Computed values

We ran HISS on Si on C's site near the interface of nitrided SiO2 on the polar faces of 4H-SiC (3.1 Å into the 4H-SiC from interface 2, the C face, (000-1), of 4H-SiC against nitrided SiO2, at a site bonded to 4 Si, Fermi level at the VBM of 4H-SiC, against Si and graphite) (remark: one site in one model; not converged with the cell's size; a broken-symmetry spin state; not checked against measurements) and found that its formation energy, charge state +2 is 2.47 eV. We ran harmonic transition-state theory on optB88-vdW//rev-vdW-DF2 on the dmbd (2,3-dimethylbutadiene) H-loss step Ru(dmbd)(CO)₃* → Ru(CH₃C(CH₂)C(CH₂)CH₂)(CO)₃* + H* on Ru(101̄5) precovered with 5.9 NH per nm² (1.69 nm² cell, dmbd: 2,3-dimethylbutadiene) (remark: the same calculation in rev-vdW-DF2 missed its lab check on clean surfaces' barriers; the barrier may be far too high, as the path may not begin at the reactant's lowest pose; the layer rearranges into a higher form than its reference, and a lower one may exist; the search may have missed a lower arrangement of the layer; may be too fast, as any rise to the separated fragments isn't counted; further bonds break past the saddle) and found that its log10(reaction probability per collision from the gas) at 300 °C, site blocking by the layer ignored is 0.0. When the reaction Hf(OH)4* → Hf vacancy + Hf(OH)4(g) at a top Hf atom (originally bonded to 4 O and 3 Cl) on chlorinated monoclinic HfO2(-111), with 9.2 Cl per nm² (1.31 nm² cell) is calculated with r2SCAN+rVV10 (remark: not checked against measurements; a state may be metastable; includes the strain of a crowded layer; may include a rearrangement of the surface), the etch product desorption energy is 4.37 eV. We ran r2SCAN+rVV10 with HSE06 band edges on substitutional C on the Sb site (C_Sb) in GaAlSb₂ (P4̄m2) (an ordered alloy, with the pure elements as reservoirs) (remark: not checked against measurements) and found that its defect formation energy at mid-gap is 2.10 eV and its stable charge state q at midgap E_F is -1 e. When an O vacancy near the interface of monoclinic ZrO2(001) on amorphous SiO2 (0.5 Å into the monoclinic ZrO2 from interface 2, at a site bonded to 1 Si + 2 Zr) is calculated with r²SCAN (remark: one site in one model; a nearby site is lower; a lower state of another sort isn't counted; the same calculation in HSE06 missed its lab check), the effective correlation energy U (negative for negative-U behavior), charge state +1 is -1.10 eV. When the gas-phase abstraction Si(CH3)3(N(CH3)2) + NH2 → Si(CH3)3(N(CH2)(CH3)) + NH3 is calculated with r2SCAN-D4//ωB97X-D3(BJ), the 298 K reaction enthalpy is -69.5 kJ mol⁻¹. We ran ωB97M-V/SMD//B3LYP-D4 on H₂O(aq) + Ga(OH)₂(OGaCl₂(H₂O))(H₂O)(aq) → GaCl₂(OH)(H₂O)(aq) + Ga(OH)₃(H₂O)(aq) (undissociated molecules at 1 mol/L in pure water, no explicit solvent) (remark: checked against only a few measurements) and found that its Δ_rG(25 °C) is 38.1 kJ mol⁻¹ and its electronic energy of reaction is 62.8 kJ mol⁻¹. We ran rev-vdW-DF2 on the reaction Ni(EtCp)2* → Ni(cyclo[C(CHCH3)CHCHCHCH])(EtCp)* + H* on Al/Ni-terminated NiAl(110) precovered with 1.8 CH3CH(CH2)CH3 per nm² (1.64 nm² cell) (remark: this method missed its lab check on clean surfaces' barriers; any barrier to entering the layer is left out) and found that its TS energy vs. gas-phase reactant is -0.39 eV. We ran HSE on V_O near the HfO₂/Ge(001) interface (0.4 Å into the amorphous HfO2 from interface 1, the upper (001) face of Ge against HfO2, at a site bonded to 2 Ge + 1 Hf) (remark: one site in one model; one charge is only metastable; a nearby site is lower; a lower state of another sort isn't counted; includes a wider rearrangement of the stack; the carrier is trapped on other atoms nearby; a lower structure may be missing; a broken-symmetry spin state; this method missed its lab check) and found that its vertical trap level E_T − E_V(Ge) for charge +2 → +1 is 0.28 eV, its lattice relaxation energy following the vertical +2 → +1 transition is 0.39 eV and its total mass-weighted displacement, +2/+1 is 5.1 amu^½ Å. When the band of the rock of AsH2 bonded to Si (one mode per cell) at the reacting site after the step AsH3(g) → AsH2* + H* (at the two atoms of one dimer (bare Si and bare Si)) on clean Si0.25Ge0.75(001)-2×1 (2.5 nm² cell) is calculated with GGA-PBEsol (remark: the product may have lower forms), the harmonic frequency is 598 cm^-1. We ran HSE06 on r2SCAN geometries on an O atom (bonded to 4 In and 1 Zn; to 3 In and 1 Zn without the defect; 2.88 Å from the defect) at an O vacancy (charge +2; the missing O was bonded to 2 In and 1 Zn; nearest metals Zn at 2.2 Å, In at 2.3 Å, In at 2.4 Å, Zn at 2.7 Å and In at 3.0 Å) in amorphous mixed oxide of indium, gallium and zinc in the atomic proportions 3:1:2 (remark: such values missed their lab check; a learned potential made the glass; includes a lasting rearrangement of the glass) and found that its C_Q(¹⁷O) is 2.23 MHz. We ran TASK on a near-interface V_O plus H for Al₂O₃ on In-terminated InP(001) (0.1 Å into the amorphous Al2O3 from interface 1, the upper cation-terminated (001) face of InP against Al2O3) (remark: one site in one model; the passivant doesn't stay bonded at the defect; a nearby site is lower; a lower state of another sort isn't counted; includes a wider rearrangement of the stack; the same calculation in HSE06 missed its lab check) and found that its trap energy E_T − E_V for the +3/+1 transition, with respect to the InP valence band is 0.53 eV. We ran r²SCAN on an O atom (bonded to 1 In, 2 Ga and 1 Zn; 2.60 Å from the defect) at interstitial H (charge -1; as H on metal; nearest metals In at 1.9 Å, In at 1.9 Å, In at 2.8 Å, Ga at 3.0 Å and Ga at 3.1 Å) in amorphous In-Ga-Zn oxide (In:Ga:Zn = 2:3:1) (remark: not checked against measurements; a learned potential made the glass; usually not the lowest form at this charge; includes a lasting rearrangement of the glass; without the cell's charged background, about 0.2 eV higher per unit of positive charge; with the core hole its sign may differ) and found that its initial-state chemical shift of the O 1s binding energy from its mean in the defect-free film is 0.11 eV and its initial-state oxygen 1s core-electron binding energy minus that of the same atom without the defect is -0.20 eV. When Pbca HfO₂ with 6.25% La cation-site substitution, 1.56% compensating O-site vacancies and 3.12% uncompensated O-site vacancies (stress-free, one quasi-random Hf30La2O61 cell) is calculated with r2SCAN+rVV10, the average Bader charge per La atom is 2.05 e, the average Bader charge per Hf atom is 2.64 e and the average Bader charge per O atom is -1.37 e. We ran RPBE on a 5-atom Co cluster on TiN(111), with a full layer of O in the places of the next N, and H on one O in three (unreacted with the surface) (remark: the same calculation in r2SCAN+rVV10 missed its lab check; a larger cell may hold a lower, longer shape; rests on an intact structure that is metastable against reacting with the surface; an idealized termination; the flat form isn't level) and found that its heaped or upright minus flat-lying energy difference is -0.66 eV. When an O atom (neighbours Ga at 1.83 Å (which has 4 O), In at 2.06 Å (5 O), In at 2.11 Å (5 O); 2.66 Å from the defect) at an O vacancy (charge +2; the missing O was bonded to 2 In and 1 Ga; nearest metals In at 2.3 Å, Ga at 2.6 Å, In at 2.8 Å, Zn at 3.0 Å and In at 3.8 Å) in amorphous mixed oxide of indium, gallium and zinc in the atomic proportions 4:1:1 is calculated with HSE06 ΔSCF on r2SCAN geometries (remark: not checked against measurements; a learned potential made the glass; without the cell's charged background, about 0.2 eV higher per unit of positive charge), the O 1s chemical shift in binding energy, referenced to the average of all O sites in the defect-free film is 0.26 eV. When a single Zn adatom on Mo(100) is calculated with transition-state theory on r2SCAN+rVV10 with PBEsol's prefactor (remark: this method missed its lab check on barriers; the slab's magnetism may be an artefact; the prefactor is assumed, and may be tenfold off), the site-exchange rate per path with a top-layer atom, 25 °C is 3.2e-12 s⁻¹, the site-exchange rate per path with a top-layer atom, 100 °C is 2.3e-07 s⁻¹, the site-exchange rate per path with a top-layer atom, 250 °C is 0.081 s⁻¹ and the site-exchange rate per path with a top-layer atom, 400 °C is 95 s⁻¹. We ran r2SCAN with half a core hole on an O atom (neighbours Ga at 1.98 Å (which has 5 O), Ga at 2.03 Å (5 O), In at 2.22 Å (6 O), In at 2.24 Å (6 O)) in amorphous indium-gallium oxide (3:1 In:Ga) (defect-free, quenched sample 7, 1 eV broadening, energy scale calibrated to ZnO's measured peak) (remark: such values missed their lab check; a learned potential made the glass) and found that its oxygen K-edge photoabsorption onset (defined by σ reaching 0.25 Mb) is 531.87 eV, its O K-edge absorption centroid position in the 528–548 eV window is 538.81 eV, its location of the 1st of 3 maxima in the O K-edge absorption cross-section is 534.0 eV, its hν at the 2nd of 3 O K-edge absorption maxima is 536.6 eV and its O K-edge XANES peak position (peak 3 of 3) is 540.8 eV. We ran rev-vdW-DF2 on Al(CH3CH(CH2)CH3)Cl2 adsorbed on Al/Cu-terminated η2-CuAl(001) (axes b < c < a) and found that its ΔE_ZPE upon adsorption is 0 eV, its total net Bader charge summed over the adsorbate atoms is -0.42 e, its work-function difference between the surface with and without the adsorbate, one adsorbate per 1.23 nm² is 0.08 eV and its ω_max of the adsorbate (harmonic) is 3000 cm^-1. When a Zn atom (bonded to 4 O at 1.92 to 2.03 Å) in amorphous mixed oxide of indium, gallium and zinc in the atomic proportions 2:1:3 (defect-free, quenched sample 7) is calculated with r²SCAN (remark: such values missed their lab check; a learned potential made the glass), the ⁶⁷Zn NQCC (C_Q) is 24.1 MHz and the quadrupolar asymmetry is 0.72. When gaseous CF3CF2CH3 (name: 1,1,1,2,2-pentafluoropropane) is calculated with G0W0@ωB97X-D3(BJ)//ωB97X-D3(BJ), the BE of occupied level 1 (levels counted from the highest, degeneracies grouped) is 13.3 eV, the BE of occupied level 2 (levels counted from the highest, degeneracies grouped) is 14.9 eV, the BE of occupied level 3 (levels counted from the highest, degeneracies grouped) is 15.6 eV, the BE of occupied level 4 (levels counted from the highest, degeneracies grouped) is 15.7 eV, the BE of occupied level 5 (levels counted from the highest, degeneracies grouped) is 16.4 eV and the BE of occupied level 6 (levels counted from the highest, degeneracies grouped) is 16.6 eV. We ran GGA-PBEsol on Re at the Σ3 (111)[11̄0] symmetric tilt grain boundary of bcc W (one solute atom per 0.70 nm²) (remark: only its sign in r2SCAN was checked against measurements) and found that its change in ideal work of separation per segregant atom, Rice-Wang thermodynamic model, segregant at its most favourable site on either fracture surface (negative if embrittling) is 0.17 eV. When the reaction [WO₂(C₂O₄)(OH)(H₂O)]⁻ + C₂H₂O₄ ⇌ [WO₂(C₂HO₄)(C₂O₄)(H₂O)]⁻ + H₂O in aqueous solution (ligand, in any protonation state: oxalate) is calculated with r2SCAN-D4/SMD//B3LYP-D4 with no outer waters (remark: not checked against measurements, and ωB97M-V/SMD's mean absolute error on binding constants is 9.3 log units), the log K at 25 °C is -2.3. We ran optB88-vdW//rev-vdW-DF2 on atomic O adsorbed on Rh(111) precovered with 9.9 F per nm² (1.01 nm² cell) (remark: the same calculation in rev-vdW-DF2 missed its lab check on clean surfaces) and found that its formation energy w.r.t. H₂O(g) + H₂(g) is 0.75 eV and its ΔΔE_ads vs. clean surface (positive = weaker binding) is 0.59 eV.